Formula & Space group & Case & Method & V/N [Å3/atom] \\
\hline
Fe2Co3PtNi2 & Cmmm, orthorhombic & - & GGA-PBEsol & 11.3 \\
Zr2CoNi3Ge3 & Amm2, orthorhombic & +2% (001) biaxial strain & HSE & 14.4 \\